DFT results

V_O–2H complex near the a-SiO2/a-InGaZnO4 interface in model 2, within non-crystalline SiO2, 5.7 Å from interface no. 1 | HISS (remark: one site in one model; shallow levels aren't counted; the passivant doesn't stay bonded at the defect; includes a wider rearrangement of the stack; its depth differs with its charge) | stable charge with the Fermi level at the VBM of amorphous InGaZnO4: 4 e | stable charge with the Fermi level at the CBM of amorphous InGaZnO4: 0.00 e